Simulation summary

formula & symmetry & case & theory & remark & result \\
\hline
Y$_{4}$C$_{7}$ & P2$_{1}$/c & $\mathrm{N_{C}}$ defect, lattice site 4e (0.21, 0.12, 0.95), growth environment where the defect forms most readily & r2SCAN with HSE06 band edges & - & formation energy with Fermi level at valence band top (charge +1) -1.08 eV; formation energy with Fermi level at valence band top (charge 0) 0.09 eV \\
MgCdTeSe & R3m & $\mathrm{v_{Te}}$ defect & r2SCAN+rVV10 with HSE06 band edges & - & transition level above valence band (+2/0) 0.30 eV; transition level below conduction band (+2/0) 1.53 eV \\
sinoite (Si$_{2}$N$_{2}$O) & - & $\mathrm{C_{N}}$–$\mathrm{B_{Si}}$ center & HSE06 & B_Si–C_N can rearrange into a lower defect & binding energy (positive if they attract) (Fermi level at mid-gap) -0.30 eV; binding energy (positive if they attract) (Fermi level at the conduction band's bottom) -1.10 eV; binding energy (positive if they attract) (between neutral defects) 0.70 eV \\
pirquitasite (Ag$_{2}$ZnSnS$_{4}$) & I-4 & $\mathrm{Ag_{Zn}}$ defect, growth conditions most conducive to defect formation & r2SCAN with HSE06 band edges & further charges may be stable & formation energy with Fermi level in mid gap 0.30 eV \\
3R-CaSi$_{2}$ (10-14) & - & top layer Si, then Ca & r²SCAN & - & tensile surface stress averaged over directions 1.0 N/m \\
Mg$_{2}$V$_{2}$O$_{7}$ (01-1) & P-1 & top layer O, then O, from the bulk band edges & HSE06 & - & ionization energy 9.36 eV \\
B$_6$Ba$_2$O$_{12}$Zn & P$\bar{1}$ & - & r²SCAN & - & energy above hull 11 meV/atom; cohesive energy 6.37 eV/atom; density 3.82 g/cm³ \\
PbCl2-type EuCl$_{2}$ (011) & - & top layer Cl, then Cl and Eu, from the bulk band edges & HSE06 & - & electron affinity 2.22 eV \\